MnCl$_{2}$ (10-14), reaction Mn(CH3COO)2* → Mn vacancy + Mn(CH3COO)2(g) at a top Mn atom (originally bonded to 5 Cl), 1.58 nm² slab cell
functional: rev-vdW-DF2//r2SCAN+rVV10
remark: not checked against measurements
E$_{des}$ of the etch product: 2.39 eV